First-principles data

When Li3(O2)F in P63/mmc is calculated with HSE06, the theoretical VBM–CBM gap is 4.90 eV.
We ran r2SCAN with the coupling to phonons on Ti2NbCN2 in P63mc and found that its γ (r2SCAN) is 13.36 mJ/(mol K²).
When germanium telluride (GeTe) in P213 is calculated with r2SCAN+rVV10, the net magnetization is 0.00 μ_B/atom.
We ran a learned potential, on a structure that the potential relaxed and DFT didn't on PdZnAs in F-43m and found that its mean atomic volume of the structure optimised with a machine-learned potential and not with DFT is 17.15 Å³ per atom, its MLFF formation energy E_form of the MLFF-optimised structure without DFT re-optimisation is -0.325 eV/atom and its energy relative to competing phases from a machine-learning potential, on a geometry optimized with the potential but not with DFT is 151 meV per atom.
We ran HSE06 on Ag2BeGeS4 in I-4 and found that its volume is 19.9 Å³ per atom.
We ran r2SCAN+rVV10 on Ba2TiNbO6 in Fm-3m and found that its modulus of rigidity (G) is 111 GPa and its elastic modulus is 278 GPa.
When Al3S4 in Fd-3m is calculated with r²SCAN, the heat of formation is -1.05 eV/atom.
When CaV4O11 in C2/m is calculated with Boltzmann equation in the hybrid HSE06 (remark: relaxed again to an a axis 6% longer than its try's), the HSE06 average phonon linewidth-to-frequency ratio at 300 K is 8.8 %.
We ran r2SCAN+U on Li2VO3 in C2/m and found that its volume is 8.5 Å³ per atom.
We ran r2SCAN+rVV10 on MgAl2SnSb4 in I-4 and found that its volumetric mass density is 4.50 g cm⁻³, its energy relative to competing phases is 21 meV per atom and its E_coh is 3.20 eV/atom.
When the (011) surface of Tl2Ag2HgZn3As4Se12 in P1 is calculated with r²SCAN (remark: may be polar), the surface formation energy is 0.33 J/m².
When Rb4NaEr2(SeO3)F9 in R3m is calculated with r2SCAN+rVV10, the volume is 16.4 Å³ per atom.
We ran GGA-PBEsol on Hf14Zr2C9 in P3m1 and found that its volumetric mass density is 12.05 g cm⁻³, its energy relative to competing phases is 47 meV per atom and its N(EF) is 0.43 per eV per atom.
We ran r²SCAN on the SrSn2Bi2(01-15) surface in R-3m and found that its surface formation energy is 0.32 J/m².
We ran r²SCAN on Cs2Au3 in Immm and found that its ratio of the two largest principal plasma energies (smaller/larger) is 0.94, its fraction of incident solar radiation absorbed by a flat surface is 62 %, its daylight transmittance at a film thickness of 10 nm is 57 %, its plasmonic quality factor −ε1/ε2 at 633 nm is 0.00, its optical reflectivity at a wavelength of 633 nm is 36 % and its 633 nm reflectivity contrast between light polarizations is 32 points.
We ran r²SCAN on HfWRe2N6 in Amm2 (temperature: 300) and found that its four-phonon (4ph) share of scattering among the phonons responsible for heat transport at 300 K from the Peierls–Boltzmann equation in r2SCAN is 1.6 % and its thermal-conductivity-weighted median phonon mean free path at 300 K from r2SCAN BTE calculations is 101.6 nm.